| formula | symmetry | case | method | remark | relative formation energy of Mg (most stable site = 0) under extreme Cu-rich conditions, at which a native defect forms at no energy cost [eV] | relative formation energy of Mg (most stable site = 0) under extreme Al-rich conditions, at which a native defect forms at no energy cost [eV] | ΔE$_{f}$ relative to the most stable Mg site (midpoint chemical potentials) [eV] |
|---|---|---|---|---|---|---|---|
| AlCu | C2/m, No. 12 | substitutional magnesium on the aluminum site, Al site, Wyckoff position 2d, β = 125° | r2SCAN meta-GGA | not checked against measurements | 0.21 | 0.21 | 0.21 |